First-principles data

Within r²SCAN+rVV10, an unsupported (-101) nanosheet comprising 8 cationic layers of m-ZrO2 (P21/c) (with 3 NH in place of 3 O per face in a 35 Å² surface unit cell) (remark: not checked against measurements; sensitive to the arrangement of H) is found to have a magnitude of the difference between its faces' vacuum levels of 0.00 eV and a change in ionisation energy from the bare film (from the bulk band edge, mean of both faces) of -1.20 eV. a free-standing (010) film of 6 cation layers cut from polar orthorhombic (Pca21) Hf0.5Zr0.5O2 (polar axis c, Hf and Zr in alternate planes, with 3 H2O taken up on each face per 27 Å² cell) was studied in r²SCAN on r²SCAN+rVV10 geometries (remark: not checked against measurements; some molecules are loosely bound and turn easily; sensitive to the arrangement of H), where its magnitude of the difference between its faces' vacuum levels equals 0.01 eV. Within r²SCAN on r²SCAN+rVV10 geometries, a free-standing (112) slab of tetragonal (P42/nmc) HfO2 with 8 cation layers (planes indexed using lattice constants 3.6, 3.6, 5.2 Å, after adsorption of 3 HF on each face of the 36 Å² cell) (remark: not checked against measurements; it may have no barrier to the lower form; sensitive to the arrangement of H; only metastable) is found to have a magnitude of the difference between its faces' vacuum levels of 0.01 eV.